Simulation summary

Calculations on V6IrPt (space group Pm-3) with r²SCAN yield a L* of 85, a CIE a* of 0.00, a CIELAB b* of 3 and a C*_ab of 3. With r²SCAN, we obtain for ZrRuIrSn (space group I-4m2) a L* of 76, a CIE a* of -1, a CIELAB b* of -3 and a C*_ab of 3. Calculations on Sr3Rh2Ga4 (space group C2/m) with r²SCAN yield a L* of 79, a CIE a* of 0.00, a CIELAB b* of 6 and a C*_ab of 6. Calculations on PuSi (space group Pnma) with r²SCAN yield a L* of 71, a CIE a* of 1, a CIELAB b* of -2 and a C*_ab of 2. With r²SCAN, we obtain for Ba2Sr3Si7 (space group P-62m) a L* of 68, a CIE a* of -2, a CIELAB b* of -6 and a C*_ab of 6. With r²SCAN, we obtain for Mg5Pd6Si (space group Cmmm) a L* of 81, a CIE a* of 3, a CIELAB b* of 19 and a C*_ab of 20. With r²SCAN, we obtain for LaYSc2 (space group Cmmm) a L* of 82, a CIE a* of 0.00, a CIELAB b* of 2 and a C*_ab of 2. With r²SCAN, we obtain for Sr3Mg2Sn4 (space group C2/m) a L* of 76, a CIE a* of 0.00, a CIELAB b* of -3 and a C*_ab of 3.